* Y$_2$La$_2$GePTe$_2$ (space group Cmmm), m/n superlattice, m = 1, n = 1: PET-MAD-S 1.6 (machine-learned potential) elastic Debye temperature θ$_D$ 267.2 K